Simulation summary

HSE06 hybrid DFT predicts that Ga2AlAs2Sb (I-4m2) (+0.5% biaxial strain in the (001) plane) has a calculated band gap of 0.93 eV.